Sn2S3Se (space group Cm), +1.5% (100) biaxial strain
functional: PBEsol+D3(BJ)
computed band gap: 0.70 eV

Pb2BiNbO6 (space group Pmm2), under 6 GPa
functional: DFT (PBEsol)
mean electron mass: 0.45 electron masses

Cs2AgInCl6 double perovskite, under 0.5 GPa
functional: revPBE
computed smallest direct gap: 1.216 eV

GeSi2O6 (space group C2), (001) in-plane biaxial strain of -4.5%, no out-of-plane cell relaxation
functional: HSE06@PBE
computed band gap: 6.83 eV

Hf2GeSiO8 (space group Cmmm)
functional: DFT-LDA
mean electron mass: 0.39 electron masses

Hf2TaC3 (space group Immm)
functional: PET-OMAD-S (machine-learned potential)
lowest optical phonon at the zone centre (negative if imaginary): 138.0 cm⁻¹

Mn9B2Ge4 (space group I-42m)
functional: DFT (PBE)
energy of formation: -0.18 eV per atom

HfTiGe2Si2 (space group C2), [001] axis strained uniaxially by +1.6%
functional: r2SCAN meta-GGA
longest distance from Ti to its first shell of neighbours: 3.374 Å
mean transverse strain: -0.292 %

MnCoPt3Ni3 (space group P-4m2)
functional: DFT-LDA
volume: 12.3 Å³ per atom

27R-SiC, (0001) in-plane biaxial strain of +1%, no out-of-plane cell relaxation
functional: DFT (PBEsol)
mean electron mass: 0.39 electron masses
measured: unstrained SiC (phase not stated): electron mass 0.6 m_e (mean value)

Sc2GaN3 (space group P-6m2), P3m1 chemical order, 33% hetero-pairs
functional: r2SCAN meta-GGA
volume: 12.7 Å³ per atom

half-Heusler TiCoSb (space group F-43m), -3% (111) biaxial strain
functional: LAK
volume: 16.7 Å³ per atom